DFT results

When W on Ga's site near the interface of amorphous SiO2 on amorphous InGaZnO4 (0.3 Å into the amorphous InGaZnO4 from interface 1) is calculated with DFT-HSE06 (remark: one site in one model; shallow levels aren't counted), the stable charge with the Fermi level at the VBM of amorphous InGaZnO4 is 3 e and the stable charge with the Fermi level at the CBM of amorphous InGaZnO4 is 1 e. When N on O's site with added H near the interface of amorphous Al2O3 on amorphous InGaZnO4 (0.2 Å into the amorphous InGaZnO4 from interface 1) is calculated with DFT-HSE06 (remark: one site in one model; shallow levels aren't counted; the passivant doesn't stay bonded at the defect; includes a wider rearrangement of the stack; a more oxidized form may be more stable; its depth differs with its charge), the stable charge with the Fermi level at the VBM of amorphous InGaZnO4 is 6 e and the stable charge with the Fermi level at the CBM of amorphous InGaZnO4 is 0.00 e.